The reaction Si-Si + H2S → Si-SH + H-Si of one molecule with one Si-Si bond in a-Si:H supercell of composition H$_{12}$Si$_{108}$ (hydrogen atomic fraction 10%) (one site selected for a low TS, d(Si–Si) = 2.35 Å, neighbors: 4 Si (attacked atom), 4 Si (leaving atom), angles to the bond at the leaving atom = 99°, 104°, 119°) was studied in transition-state theory on r2SCAN+rVV10 (remark: not checked against measurements; a learned potential made the glass; may be several orders of magnitude too high; the highest of 2 saddles; no tunnelling or back reaction), where its log₁₀ k (k in s⁻¹, from the reactant complex, 25 °C) equals 1.7.
near-surface H out-diffusion in Pd(111) (most weakly bound H of a 15.1 atoms/nm² adlayer (9 per cell), others left on the surface, from its most stable site ≤2.15 Å deep to the most stable surface site, no tunneling) was studied in rev-vdW-DF2 + harmonic transition-state theory (remark: not checked against measurements), where its base-10 logarithm of the rate constant in s⁻¹ at 200 °C equals 10.3, its base-10 logarithm of the rate constant in s⁻¹ at 300 °C equals 10.7 and its base-10 logarithm of the rate constant in s⁻¹ at 400 °C equals 10.9.
The reaction Te-O + H2O → Te-OH + H-O of one molecule with one Te-O bond in vitreous TeO$_{2}$ (attack on Te bonded to 4 O, cleaving one typical 2.02 Å bond to O that bridges 2 Te at 119°) was studied in transition-state theory on r2SCAN+rVV10 (remark: not checked against measurements; a learned potential made the glass; may be several orders of magnitude too high; the attacked bond doesn't fully break; no tunnelling or back reaction), where its log₁₀ k (k in s⁻¹, from the reactant complex, 25 °C) equals 0.6 and its log10 of the number of reactions per bond per second at 25 °C when equilibrated with the gas at 1 bar equals -9.2.
near-surface B out-diffusion in Mo(100) (boron at 1.3 atoms/nm², resurfacing from the most favorable site at most 2.15 Å deep to the most favorable surface site) was studied in BEEF-vdW + harmonic transition-state theory on rescaled rev-vdW-DF2 geometries and vibrations (remark: not checked against measurements; a host atom moved far off its site; metastable, as a structure with a displaced host atom lies lower; the saddle leads to a state with a displaced host atom), where its base-10 logarithm of the rate constant in s⁻¹ at 200 °C equals 7.1, its base-10 logarithm of the rate constant in s⁻¹ at 300 °C equals 8.1 and its base-10 logarithm of the rate constant in s⁻¹ at 400 °C equals 8.9.
inward migration of O at the NiAl(100) surface with Al termination (oxygen at 1.5 atoms per nm², moving from its lowest energy minimum at depths up to 2.15 Å to its lowest at depths of 2.15 to 4.3 Å) was studied in BEEF-vdW + harmonic transition-state theory on rescaled rev-vdW-DF2 geometries and vibrations (remark: not checked against measurements), where its base-10 logarithm of the rate constant in s⁻¹ at 200 °C equals 7.4, its base-10 logarithm of the rate constant in s⁻¹ at 300 °C equals 8.3 and its base-10 logarithm of the rate constant in s⁻¹ at 400 °C equals 9.0.
The reaction Se-Se + HF → Se-F + H-Se of one molecule with one Se-Se bond in vitreous As$_{2}$Se$_{3}$ (chosen typical bond 2.37 Å, attacked Se 1×Se + 1×As, leaving Se 1×Se + 1×As at 90° to the bond) was studied in transition-state theory on r2SCAN+rVV10 (remark: not checked against measurements; a learned potential made the glass; other bonds change too; may be several orders of magnitude too high; no tunnelling or back reaction), where its log₁₀ k (k in s⁻¹, from the reactant complex, 25 °C) equals -19.4 and its log10 of the number of reactions per bond per second at 25 °C when equilibrated with the gas at 1 bar equals -21.0.
N migration (outward) at ScSi(010) (Sc termination) (axes c < a < b, the most weakly bound atom of an adsorbed layer of 10.3 N atoms/nm² (6 per cell), with the others left on the surface, from its most stable site up to 2.15 Å deep to that on the surface) was studied in r2SCAN+rVV10 + harmonic transition-state theory on rescaled rev-vdW-DF2 geometries and vibrations (remark: not checked against measurements), where its base-10 logarithm of the rate constant in s⁻¹ at 200 °C equals -3.3, its base-10 logarithm of the rate constant in s⁻¹ at 300 °C equals -0.4 and its base-10 logarithm of the rate constant in s⁻¹ at 400 °C equals 1.6.
outward diffusion of carbon at the Ni-terminated δ-Ni$_{2}$Si(100) surface (b shortest, c longest axis, 1.9 C atoms/nm², from the most stable site 2.15–4.3 Å below the surface to the most stable one up to 2.15 Å below) was studied in rev-vdW-DF2 + harmonic transition-state theory (remark: not checked against measurements; the saddle leads to a state with a displaced host atom), where its base-10 logarithm of the rate constant in s⁻¹ at 200 °C equals 5.5, its base-10 logarithm of the rate constant in s⁻¹ at 300 °C equals 6.8 and its base-10 logarithm of the rate constant in s⁻¹ at 400 °C equals 7.8.